DFT results

[optB88-vdW] YHBrI (#186), isolated sheet, 1L (remark: doubtful: it includes the strain energy of another functional's geometry): E_form = -1.64 eV per atom
[BEEF-vdW] Bi2CuK4Cs (#166): E_form = -0.33 eV per atom
[PET-OMat-S (machine-learned potential)] Ga2Ag2MgSr (#164): E_form = -0.32 eV per atom
[DFT-LDA] Ga2PdRu (#225) (remark: doubtful: it includes the strain energy of another functional's geometry): E_form = -0.48 eV per atom
[GGA-PBEsol] Au4Pt2Ca (#139): E_form = -0.36 eV per atom
[HSE06 hybrid DFT] Co2ScBSi (#107) (remark: doubtful: it includes the strain energy of another functional's geometry): E_form = -0.51 eV per atom
[r²SCAN+rVV10] WMoTa2S8 (#25): E_form = -1.14 eV per atom
[SevenNet-0 (machine-learned potential)] AgDySb2 (#129): E_form = -0.63 eV per atom
[PET-OMat-S (machine-learned potential)] Ge2Si7C3 (#8): E_form = 0.25 eV per atom
[BEEF-vdW] In3La4 (#148) (remark: doubtful: it includes the strain energy of another functional's geometry): E_form = -0.42 eV per atom
[mBEEF] PtNiPdSi2 (#26): E_form = -0.53 eV per atom
[HSE06 hybrid DFT] NiRb2Br5 (#107): E_form = -1.29 eV per atom
[PET-OMAD-S (machine-learned potential)] TaTi2Si5Ge (#1): E_form = -0.60 eV per atom
[PET-OMat-S (machine-learned potential)] Pb4Sr2Te3Se3 (#12): E_form = -0.94 eV per atom
[r2SCAN meta-GGA] GaIn6As7 (#160): E_form = -0.38 eV per atom
[r²SCAN+SOC] Zn2Rh3Zr (#164) (remark: doubtful: it includes the strain energy of another functional's geometry): E_form = -0.72 eV per atom